Calculated properties

r2SCAN ΔSCF on r2SCAN+rVV10 geometries run on amorphous Ta2O5 with 4.7 OH per nm², Br atom (bonded to Ta of the surface; accepting an H bond from O) of reacted HBr (split into Br (on Ta) and H (on O)), coverage 0.79 per nm² (remark: its lab check passed, but had no case like this; one small patch, and a learned potential made the glass; the surface is metastable, as it has a lower form; other products may be lower) finished: Br 3d5/2 BE (vs. E_vac of the adsorbate-free surface, one-point calibration to experiment) = 73.14 eV